DFT results

DFT (PBEsol) gives TiCu3Al4 in P4/mmm a bulk modulus of 124 GPa.
r2SCAN+D3(BJ) predicts that K2PF5 in I4mm (remark: doubtful) has a hole mass (harmonic mean over directions) of 4.366 m_e.